Computed values

hexagonal Ba5 Ga5 Si1 [P-6m2] | r²SCAN | unscreened Drude plasma energy 2.45 eV | lowest unscreened intraband plasma energy over electric-field directions 2.15 eV | energy of the lowest-lying plasmon 9.97 eV | opaque-surface solar absorptance α_sol 50 % | visible light transmittance of a 10 nm film 25 % | hyperbolic window width 0.00 eV
rhombohedral Cu1 In1 S1 Se1 [R3m] | r²SCAN | Fermi-level density of states 0.16 per eV per atom